Relaxed structures from a DFT study of the gas-phase oxidative addition Ir(CH2CHCH2)(CO)3 + CH4 → IrH(CH2CHCH2)(CH3)(CO)3

They can include metastable forms and fragments. Learned potentials proposed many of the starting structures.

A free molecule (7 C, 9 H, 1 Ir and 3 O atoms, singlet), relaxed in ωB97X-D3(BJ):
20
pbc="F F F"
Ir -0.639 1.053 0.306
C 1.145 -0.225 0.557
H 0.857 -1.081 1.186
H 1.924 0.339 1.095
C 1.677 -0.704 -0.75
H 2.206 0.047 -1.356
C 1.534 -1.933 -1.262
H 1.026 -2.728 -0.703
H 1.93 -2.19 -2.249
C -1.737 -0.795 0.329
H -1.218 -1.531 -0.303
H -1.793 -1.221 1.342
H -2.765 -0.67 -0.039
C -0.715 0.803 -1.609
O -0.818 0.615 -2.722
C 0.411 2.693 0.25
O 1.039 3.64 0.215
C -0.901 1.05 2.215
O -1.088 0.995 3.333
H -2.077 1.842 0.164

A free molecule (7 C, 9 H, 1 Ir and 3 O atoms, singlet), relaxed in ωB97X-D3(BJ):
20
pbc="F F F"
Ir -0.195 0.461 1.09
C 0.26 0.926 -0.966
H 0.633 1.96 -1.029
H -0.688 0.892 -1.52
C 1.254 -0.004 -1.581
H 2.293 0.101 -1.235
C 0.984 -0.961 -2.476
H 1.766 -1.624 -2.859
H -0.031 -1.107 -2.864
C -1.765 -0.718 0.236
H -2.571 -0.069 -0.13
H -1.37 -1.286 -0.62
H -2.208 -1.441 0.939
C 0.902 -1.203 1.044
O 1.462 -2.187 0.997
C 1.172 1.762 1.599
O 1.943 2.563 1.831
C -1.032 0.185 2.833
O -1.601 0.054 3.807
H -1.208 1.697 0.902
